cubic Li2AuSn (space group F-43m, cubic), wavelength: 633, thickness: 10 by GGA-PBEsol -> plasma energy (minimum over polarisation directions) 6.75 eV, second-highest principal plasma energy divided by the highest 1, spectral width of the transparent region above the lowest plasmon frequency 0.00 eV, optical reflectance for 633 nm light 66 %, Q_LSP (−ε′/ε″) at 633 nm 1.77, lightness in CIE L*a*b* colour space 56
tetragonal ZrMoN (space group P4/nmm, tetragonal), wavelength: 555, thickness: 200 by GGA-PBEsol -> plasma energy (minimum over polarisation directions) 5.12 eV, second-highest principal plasma energy divided by the highest 1, optical reflectance for 555 nm light 42 %, Q_LSP (−ε′/ε″) at 555 nm 0.00, lightness in CIE L*a*b* colour space 72.4, redness (a*) 1
orthorhombic V5GaC2 (space group Immm, orthorhombic), wavelength: 633, thickness: 10 by r²SCAN -> plasma energy (minimum over polarisation directions) 2.48 eV, second-highest principal plasma energy divided by the highest 0.97, optical reflectance for 633 nm light 55 %, Q_LSP (−ε′/ε″) at 633 nm 0.00, lightness in CIE L*a*b* colour space 78, redness (a*) 1
orthorhombic ScNi4P3 (space group Pnma, orthorhombic), wavelength: 633, thickness: 10 by r²SCAN -> plasma energy (minimum over polarisation directions) 1.79 eV, second-highest principal plasma energy divided by the highest 0.67, optical reflectance for 633 nm light 52 %, Q_LSP (−ε′/ε″) at 633 nm 0.03, lightness in CIE L*a*b* colour space 76, redness (a*) 0.00
hexagonal Y2In (space group P63/mmc, hexagonal), wavelength: 633, thickness: 10 by r²SCAN -> plasma energy (minimum over polarisation directions) 2.34 eV, second-highest principal plasma energy divided by the highest 0.60, optical reflectance for 633 nm light 47 %, Q_LSP (−ε′/ε″) at 633 nm 0.04, lightness in CIE L*a*b* colour space 72, redness (a*) 1
orthorhombic Rb3In2Sb2 (space group Immm, orthorhombic) by r2SCAN+rVV10 -> plasma energy (minimum over polarisation directions) 0.21 eV, second-highest principal plasma energy divided by the highest 0.98, solar absorptance of a flat surface 70 %, T_vis (daylight, 200 nm thick film) 0.00 %, Q_LSP (−ε′/ε″) at 555 nm 0.00, optical reflectance for 555 nm light 30 %
Al11Se16 (space group P-4m2) by r²SCAN -> plasma energy (minimum over polarisation directions) 2.05 eV, second-highest principal plasma energy divided by the highest 1, solar absorptance of a flat surface 78 %, T_vis (daylight, 10 nm thick film) 88 %, Q_LSP (−ε′/ε″) at 633 nm 0.00, optical reflectance for 633 nm light 18 %
orthorhombic Sc2ZrN3 (space group Immm, orthorhombic) by r²SCAN -> plasma energy (minimum over polarisation directions) 5.47 eV, second-highest principal plasma energy divided by the highest 1, solar absorptance of a flat surface 41 %, T_vis (daylight, 10 nm thick film) 94 %, Q_LSP (−ε′/ε″) at 633 nm 1.19, optical reflectance for 633 nm light 51 %
W2C (space group P-31m), wavelength: 633, thickness: 10 by GGA-PBEsol -> plasma energy (minimum over polarisation directions) 4.98 eV, second-highest principal plasma energy divided by the highest 0.98, optical reflectance for 633 nm light 52 %, Q_LSP (−ε′/ε″) at 633 nm 0.00, lightness in CIE L*a*b* colour space 77, redness (a*) 0.00
rhombohedral Lu2AsTe (space group R-3m, rhombohedral), wavelength: 633, thickness: 10 by r²SCAN -> plasma energy (minimum over polarisation directions) 3.14 eV, second-highest principal plasma energy divided by the highest 1, optical reflectance for 633 nm light 24 %, Q_LSP (−ε′/ε″) at 633 nm 0.00, lightness in CIE L*a*b* colour space 59, redness (a*) -3
cubic Ni2InO4 (space group Fd-3m, cubic) by r²SCAN -> plasma energy (minimum over polarisation directions) 1.72 eV, second-highest principal plasma energy divided by the highest 1, solar absorptance of a flat surface 75 %, T_vis (daylight, 10 nm thick film) 80 %, Q_LSP (−ε′/ε″) at 633 nm 0.00, optical reflectance for 633 nm light 14 %
orthorhombic MgZr2N3 (space group Pnma, orthorhombic) by r²SCAN -> plasma energy (minimum over polarisation directions) 3.96 eV, second-highest principal plasma energy divided by the highest 0.72, solar absorptance of a flat surface 49 %, T_vis (daylight, 10 nm thick film) 84 %, Q_LSP (−ε′/ε″) at 633 nm 0.36, optical reflectance for 633 nm light 40 %
LaCuSi (space group P63/mmc), wavelength: 633, thickness: 10 by GGA-PBEsol -> plasma energy (minimum over polarisation directions) 1.48 eV, second-highest principal plasma energy divided by the highest 1, optical reflectance for 633 nm light 43 %, Q_LSP (−ε′/ε″) at 633 nm 0.00, lightness in CIE L*a*b* colour space 71, redness (a*) 2
orthorhombic Sc5SbSe4 (space group Immm, orthorhombic), wavelength: 555, thickness: 200 by GGA-PBEsol -> plasma energy (minimum over polarisation directions) 3.92 eV, second-highest principal plasma energy divided by the highest 0.93, optical reflectance for 555 nm light 30 %, Q_LSP (−ε′/ε″) at 555 nm 0.00, lightness in CIE L*a*b* colour space 61.6, redness (a*) 0.00
hexagonal Ag7Sn (space group P-6m2, hexagonal), wavelength: 633, thickness: 10 by GGA-PBEsol -> plasma energy (minimum over polarisation directions) 5.61 eV, second-highest principal plasma energy divided by the highest 0.79, optical reflectance for 633 nm light 78 %, Q_LSP (−ε′/ε″) at 633 nm 1.40, lightness in CIE L*a*b* colour space 91, redness (a*) -2
tetragonal V5Ge (space group P42/mmc, tetragonal), wavelength: 633, thickness: 10 by r²SCAN -> plasma energy (minimum over polarisation directions) 1.88 eV, second-highest principal plasma energy divided by the highest 1, optical reflectance for 633 nm light 60 %, Q_LSP (−ε′/ε″) at 633 nm 0.08, lightness in CIE L*a*b* colour space 81, redness (a*) 1